* beta-MoB2 in R-3m: r2SCAN shear modulus G 237 GPa, Young's modulus E 567 GPa; vs expt.: MoB2 (phase not stated): Young's modulus = 569 GPa
* CuCd2GaSe2S2 in Cm: r2SCAN+rVV10 shear modulus G 20 GPa, Young's modulus E 53 GPa
* Mg4TeSe2S in P63/mmc: r2SCAN+rVV10 shear modulus G 42 GPa, Young's modulus E 105 GPa
* K2SnB2O6 in R-3m: r2SCAN shear modulus G 36 GPa, Young's modulus E 95 GPa
* Al3Pt4La2 in Cmce: r2SCAN shear modulus G 40 GPa, Young's modulus E 109 GPa
* TaCu2CsSe4 in Ama2: r2SCAN shear modulus G 10 GPa, Young's modulus E 26 GPa
* Zn2CdMgS4 in I-42m: r2SCAN shear modulus G 25 GPa, Young's modulus E 68 GPa
* ZnPt5As in P4/mmm: r2SCAN shear modulus G 73 GPa, Young's modulus E 196 GPa
* CaV4S8 in F-43m: r2SCAN shear modulus G 19 GPa, Young's modulus E 51 GPa
* CuY2Ge4O12 in P-1: r2SCAN+U shear modulus G 44 GPa, Young's modulus E 115 GPa
* Co4Ca3Si4 in I-43m: r2SCAN shear modulus G 62 GPa, Young's modulus E 158 GPa
* PdYSr in P21/c: r2SCAN shear modulus G 17 GPa, Young's modulus E 44 GPa
* VNb2C2 in C2/c: r2SCAN shear modulus G 116 GPa, Young's modulus E 298 GPa
* GdPd5Al2 in I4/mmm: r2SCAN shear modulus G 61 GPa, Young's modulus E 161 GPa
* SnP2Se6 in R3: r2SCAN+rVV10 shear modulus G 15 GPa, Young's modulus E 37 GPa
* TaLiSe3 in C2: r2SCAN+rVV10 shear modulus G 18 GPa, Young's modulus E 45 GPa
* Tl2Y6N in Fm-3m: r2SCAN shear modulus G 40 GPa, Young's modulus E 100 GPa
* Cu2CdSnSeS3 in Cm: r2SCAN+rVV10 shear modulus G 24 GPa, Young's modulus E 64 GPa
* MgSb2Te4 in R-3m: r2SCAN shear modulus G 15 GPa, Young's modulus E 36 GPa
* Be2ZnBaO4 in P-62c: r2SCAN shear modulus G 70 GPa, Young's modulus E 179 GPa
* Al2MgLi6 in Pnnm: r2SCAN shear modulus G 16 GPa, Young's modulus E 39 GPa
* FeSi-type manganese monosilicide: r2SCAN+rVV10 shear modulus G 109 GPa, Young's modulus E 275 GPa
* Bi2Mn2Ba in P-3m1: r2SCAN shear modulus G 22 GPa, Young's modulus E 55 GPa
* HgAg2O2 in P43212: r2SCAN shear modulus G 14 GPa, Young's modulus E 39 GPa
* AlMgRbF6 in Imma: r2SCAN+rVV10 shear modulus G 43 GPa, Young's modulus E 106 GPa
* FeCr4Zr9 in P63/mmc: r2SCAN shear modulus G 37 GPa, Young's modulus E 98 GPa
* Ta4ZrN in I4/mmm: r2SCAN shear modulus G 84 GPa, Young's modulus E 223 GPa
* RhCa2Sr in Cmcm: r2SCAN shear modulus G 14 GPa, Young's modulus E 36 GPa
* GaFeMn14 in Cmmm: r2SCAN shear modulus G 54 GPa, Young's modulus E 135 GPa
* MgPtF6 in Fm-3m: r2SCAN shear modulus G 36 GPa, Young's modulus E 94 GPa
* AuGeTe in Pmn21: r2SCAN shear modulus G 12 GPa, Young's modulus E 31 GPa
* galena (PbS) in Fm-3m: r2SCAN shear modulus G 32 GPa, Young's modulus E 81 GPa; vs expt.: shear modulus = 33 GPa (cubic, 293 K, polycrystal average from single-crystal data), Young's modulus = 70.2 GPa (300 K, ultrasonic pulse-echo)